Calculated properties

TiN(001) on Sn-ended SrSnO3(010) (orthorhombic perovskite structure) by r2SCAN+rVV10 (remark: this method failed its lab check) => contact angle 53 degrees
Zn(0001) on top of YB$_{6}$(111) by r2SCAN+rVV10 => contact angle 5 degrees
Zr(0001) on top of TiN(001) by r2SCAN+rVV10 (remark: this method failed its lab check) => contact angle 41 degrees
TiN(001) on top of MoN(10$\bar{1}$0) by r2SCAN+rVV10 => contact angle 39 degrees
Sb(0001) on top of ZrO2-ended BaZrO$_{3}$(001) by r2SCAN+rVV10 (remark: this method failed a lab check: a work of adhesion's change between two substrates) => contact angle 50 degrees
Sb(0001) on top of PbF$_{2}$(110) by r2SCAN+rVV10 (remark: this method failed a lab check: a work of adhesion's change between two substrates) => contact angle 89 degrees
In(101) on top of CdF$_{2}$(110) by r2SCAN+rVV10 (remark: this method failed a lab check: a work of adhesion's change between two substrates) => contact angle 53 degrees
Zn(0001) on top of HfSiO$_{4}$(101) by r2SCAN+rVV10 (remark: this method failed a lab check: a work of adhesion's change between two substrates) => contact angle 74 degrees
TiN(001) on LaInO3(001) (orthorhombic perovskite structure) by r2SCAN+rVV10 (remark: this method failed its lab check) => contact angle 72 degrees
Au(111) on PtSi(111) (MnP structure) by r2SCAN+rVV10 => contact angle 47 degrees
Au(001) on top of Si-ended Mo$_{5}$Si$_{3}$(110) by r2SCAN+rVV10 => contact angle 40 degrees
Au(001) on Si-ended RuSi(111) (caesium chloride structure) by r2SCAN+rVV10 => contact angle 19 degrees
Al(111) on top of PtSi(011) by r2SCAN+rVV10 (remark: this method failed its lab check) => contact angle 22 degrees
Bi(0001) on top of BAs(110) by r2SCAN+rVV10 (remark: this method failed its lab check) => contact angle 67 degrees
Zn(0001) on top of TiO2-ended BaTiO$_{3}$(001) by r2SCAN+rVV10 (remark: this method failed a lab check: a work of adhesion's change between two substrates) => contact angle 86 degrees
Sc(0001) on top of Sc-ended ScB$_{2}$(0001) by r2SCAN+rVV10 => contact angle 37 degrees